DFT results

According to rev-vdW-DF2 with HSE06 band edges, an interstitial carbon atom in ZrO2 [P42/nmc] (each chemical potential set to the energy per atom of the pure element) (remark: a lower state may be missing; not checked against measurements) has a defect formation enthalpy with the Fermi energy at midgap of 3.27 eV and a most stable charge state with the Fermi level at midgap of 4 e.

At the ωB97X-D3(BJ) level, the transition state of the gas-phase ligand exchange Cu(acac)2 + Zn(C2H5)2 → Cu(C2H5)(acac) + Zn(C2H5)(acac) (doublet path; acac: acetylacetonate) shows a length of the Cu-O bond being cleaved of 1.93 angstrom, an order of the breaking copper-oxygen bond from Mayer analysis of 1.01, a length of the Zn-C bond being cleaved of 2.05 angstrom, an order of the breaking zinc-carbon bond from Mayer analysis of 0.75, a forming Cu–C bond length of 2.41 angstrom and a Cu–C Mayer bond order (forming bond) of 0.30.

According to r2SCAN+rVV10, the reaction [C2H3O2]* + MoCl5 → Cl* + [C2H3O2]MoCl4* at a full inhibitor layer of acetic acid (bound by AcOH → C2H3O2* + ½ H2; 7.6 per nm²) on clean Ru(0001) (1.57 nm² of surface per supercell) has a reacting Mo-O distance at the transition state of 4.24 angstrom, a reacting Mo-Cl distance at the transition state of 2.90 angstrom, a reacting Cl-Ru distance at the transition state of 3.97 angstrom and a reacting O-Ru distance at the transition state of 2.06 angstrom.

At the PBEsol ΔSCF on r2SCAN geometries level, silicon substituting for gallium complexed with an oxygen self-interstitial in InGaZnO4 [P2/m] (Ga and Zn ordered in rows, charge -1, on the O site with 2 Ga at 1.89 to 1.90 Å and 2 Zn at 1.99 to 2.34 Å, atom: O with 1 Si at 1.66 Å and 2 Zn at 1.93 to 2.09 Å, part of the defect) (remark: such values missed their lab check) shows a ΔEB(O 1s) relative to the perfect-crystal O site average of -0.81 eV.

At the RPBE at r2SCAN's lattice level, C on O's site next to Nb on Hf's site in monoclinic HfO2 [P21/c] (charge +2, at a 3-fold site of O, C1 symmetry) shows a length of the defect's C-O bond of 1.417 angstrom.

According to r2SCAN on r2SCAN+rVV10 geometries, reacted HBr (split into Br (on Ti) and H (on Si and Ti)) on TiSi2(001) (Strukturbericht C54, clean surface) (surface coverage 0.64 nm⁻²) (remark: the thin slab distorts; the surface is metastable, as it has a lower form; other products may be lower) has a work function of the adsorbate-covered surface of 4.16 eV.

At the ωB97M-V//PBE0-D3(BJ) level, the gas-phase reaction Cu(OtBu) → Cu(OH) + Me2C=CH2 (remark: not checked against measurements) shows a ΔrH(298 K) of 58.3 kJ/mol, a reaction free energy at 298 K and 1 bar of 8 kJ/mol, a reaction free energy at 500 K and 1 bar of -28 kJ/mol and a reaction free energy at 700 K and 1 bar of -63 kJ/mol.

At the RPBE//rev-vdW-DF2 level, H atom transfer from adsorbed CH3C(CH)N to the Al-terminated Al3Ta(110) surface, leaving CH3C(C)N* (remark: no saddle, as the path falls straight to the products) shows an activation energy along the proposed path, from the adsorbed reactant of 1.63 eV.

According to PBEsol, rutile TiO2 with 2 Gd for Ti and 1 O vacancy in 12 formula units (lowest arrangement found, stress-free, space group P1, the ideal rutile cell's axes a ≤ b) (remark: not checked against measurements; the rutile cell is partly reconstructed; the rutile cell can't hold a distortion that may lower it) has a lattice parameter along the a axis of 4.674 angstrom, a cell length b of 4.691 angstrom, a cell length c of 3.089 angstrom, a formula unit volume Vfu of 33.73 Å3 and a maximum deviation from 90° of the angles between lattice vectors of 5.0 °.

According to transition-state theory on optB88-vdW//r2SCAN+rVV10, (cyclopentadienyl)tris(dimethylamido)hafnium adsorbed on a full inhibitor layer of butanoic acid (bound by nPrCOOH → C4H7O* + O* + ½ H2; 4.0 per nm²) on clean W(110) (A = 1.48 nm², P = 10 Pa) (remark: not checked against measurements; with estimated vibrations) has a log10(equilibrium coverage) of the molecularly adsorbed species at 250 °C, as a fraction of sites and with reactions neglected of -3.3.

According to HSE06, an interstitial hydrogen atom complexed with an oxygen self-interstitial in HfZrO4 [Pc] (polar orthorhombic phase, Hf and Zr in alternate (001) planes, charge 0, spin 1/2, about C1 symmetry, nucleus: Zr with 7 O at 2.10 to 2.24 Å, 3.6 Å from the atom with the most spin) (remark: this charge is never the stable one) has a CQ(⁹¹Zr) of -15.8 MHz, a quadrupole asymmetry parameter of 0.66, an atomic spin population (Voronoi partitioning) of 0.003 electrons, a s-projected spin magnetization within the atom's PAW sphere of -0.001 electrons and a d contribution to the site's PAW-sphere spin magnetisation of 0.001 electrons.

According to scalar-relativistic Hartree-Fock, the Ba–Ta pair (neutral atoms, isolated) (unrestricted formalism, lowest electronic state obtained) (remark: unlike r2SCAN's) has a net number of unpaired spins at a separation of 1.6 Å of 5, a net number of unpaired spins at a separation of 1.8 Å of 5 and a net number of unpaired spins at a separation of 2.6 Å of 7.

According to HSE06, magnesium substituting for gallium in CuAu-ordered GaAlAs2 [P-4m2] (chemically ordered alloy) (remark: not checked against measurements) has a maximum stable charge state, q_max of 0.00 e and a q_min (lowest stable charge state) of -1 e.

At the PBEsol level, the band of the symmetric C-H stretch of CH3 bonded to C (6 modes per cell) at the reacting site after the step O-H* + Mo(NtBu)2(NMe2)2 → O-Mo(NtBu)2(NMe2)* + HNMe2 on α-cristobalite SiO2(101) surface with 4.9 single silanol groups per nm² (computational cell 1.6 nm² in area) (remark: the product may have lower forms) shows an average interatomic distance in the bonds that stretch of 1.103 angstrom.

According to HSE06+rVV10 on r2SCAN+rVV10 geometries, a lone Sb atom on free-standing graphene with a divacancy edge-decorated by one H per rim atom (4 rim atoms) (remark: not checked against measurements) has a through-plane migration barrier across the sheet from the landing site of 2.64 eV.

At the rev-vdW-DF2 level, Si diffusion into the Rh(111) surface (1.8 Si atoms/nm², from its most stable site on the surface to that 2.15 to 4.3 Å deep) (remark: not checked against measurements; the saddle leads to a state with a displaced host atom) shows a kinetic prefactor (300 °C) of 3.8e+12 s⁻¹.

At the HSE06 level, W_In with added H near the a-Al2O3/a-In3GaZn2O8 interface (2.5 Å into the a-In3GaZn2O8 from interface 1) (remark: one site in one model; includes a wider rearrangement of the stack; its depth differs with its charge; not checked against measurements) shows a binding energy (positive if bound) relative to interstitial H 5.3 Å into the amorphous In3GaZn2O8, Fermi level at the VBM of amorphous In3GaZn2O8 of 0.10 eV, an Eb (positive if bound) vs. interstitial H 5.3 Å into amorphous In3GaZn2O8, EF at mid-gap of amorphous In3GaZn2O8 of 0.10 eV and a H binding energy relative to interstitial H 5.3 Å into a-In3GaZn2O8, positive if bound, EF at the CBM of a-In3GaZn2O8 of 0.10 eV.

At the transition-state theory on r2SCAN+rVV10 level, a single C adatom on clean GaN(10-10) (remark: this method missed its lab check on barriers; the adatom is metastable, as it's lower once it enters or rearranges the surface) shows a jump rate per path in the next-easiest direction after the easiest at 25 °C of 6.5e-37 s⁻¹, a jump rate per path in the next-easiest direction after the easiest at 100 °C of 4.5e-27 s⁻¹, a jump rate per path in the next-easiest direction after the easiest at 250 °C of 7.6e-16 s⁻¹ and a jump rate per path in the next-easiest direction after the easiest at 400 °C of 1.3e-09 s⁻¹.

At the r2SCAN ΔSCF on r2SCAN+rVV10 geometries level, a surface Al atom (bonded to 6 Ru and 2 Al, and to F of the adsorbate; 0.1 Å above the adsorbate-free surface's top heavy atom; one of 2 alike) beside intact adsorbed WF6 on bare, unpassivated (110) RuAl (surface coverage 1.00 nm⁻²) (remark: its lab check passed, but had no case like this; partly dissociated, with a bond stretched by over 18%; at best metastable, as a reacted form is lower) shows a ΔEB(Al 2p3/2) relative to the substrate line of 0.80 eV, an Al 2p3/2 CLS in the initial-state approximation, relative to the substrate peak of 0.85 eV and a relaxation contribution to the Al 2p3/2 chemical shift with respect to the substrate peak of -0.05 eV.

At the r2SCAN level, S trapped at a vacancy of Si in RuSi [Pm-3m] (S next to 8 Ru and 5 Si) shows a q_Bader(S) of -0.42 e and a V_Bader(S) of 12.5 Å3.

At the r2SCAN+rVV10 level, the clean MgO(100) surface with an adsorbed Ru_6 cluster (most stable isomer lying flat on the surface) (remark: the flat form isn't level) shows a smallest Ru-Ru separation within the cluster of 2.23 angstrom, a d_min(O_surf) of 2.07 angstrom, a qB(cluster) of -0.67 e, a Hirshfeld-partitioned net spin moment on the supported cluster of 1.6 Bohr magnetons and a cluster–substrate binding energy excluding the relaxation of the detached cluster (positive = bound) of 5.20 eV.

At the r2SCAN level, an In atom (bonded to 5 O; 3.33 Å from the defect) at interstitial H (charge -1; as H on metal; nearest metals Ga at 1.6 Å, Zn at 2.5 Å, Ga at 2.7 Å, In at 2.9 Å and In at 3.3 Å) in amorphous In-Ga-Zn oxide (In:Ga:Zn = 1:4:1) (remark: not checked against measurements; a learned potential made the glass; usually not the lowest form at this charge; without the cell's charged background, about 0.2 eV higher per unit of positive charge; with the core hole its sign may differ) shows an initial-state In 1s core-level binding energy shift relative to the In average in the defect-free film of 0.13 eV and an initial-state indium 1s core-electron binding energy minus that of the same atom without the defect of 0.01 eV.

At the rev-vdW-DF2 level, HF on Si-terminated TaSi2(10-12) (remark: this method missed its lab check on binding energies) shows a G_ads (harmonic), 10 Pa, 200 °C of 0.70 eV, a G_ads (harmonic), 10 Pa, 300 °C of 0.88 eV and a G_ads (harmonic), 10 Pa, 400 °C of 1.06 eV.

According to ωB97M-V without VV10//ωB97X-D3(BJ), gaseous TaF5(OH2) (name: aquapentafluorotantalum) (remark: not checked against measurements) has a mean static electronic polarizability volume α′ of 7.20 Å3.